compound & space group & case & functional & remark & energy relative to the unstrained structure [meV atom⁻¹] & average of the two in-plane principal stresses (tension taken as positive) [GPa] \\
\hline
orthorhombic CoPd & Pmmn, #59 & +1.5% biaxial strain parallel to (010) & MEAM (force field) & doubtful: it relaxed to a cell whose proportions differ from the given one's by over 8% & 8.960 & 7.171 \\
tetragonal GeO4Si & I-4, #82 & biaxially strained by -3% in the (001) plane, cell otherwise fixed & DFT-PBEsol & - & 5.377 & -1.663 \\